La5YP2S4 (P1) | N12 (remark: doubtful: it includes the strain energy of another functional's geometry) | ΔE$_{mix}$ vs. C2/m Y$_{3}$PS$_{2}$ and C2/m La$_{3}$PS$_{2}$: 9.151 meV atom⁻¹